Task: estimate the HSE06@PBE result for a nanosheet of Hf₄ZrS₁₀.
Answer: ionization energy 6.80 eV

Q: What does r2SCAN meta-GGA give for a nanosheet of Sb₂SeTe₂ (remark: doubtful)?
A: The ionization energy is 5.62 eV.

Task: estimate the DFT-LDA result for a nanosheet of ZnGeBr₆ (in the unit cell of CdGeBr₆).
Answer: ionization energy 7.14 eV

Task: estimate the revPBE result for a nanosheet of MoSe₂.
Answer: ionization energy 5.24 eV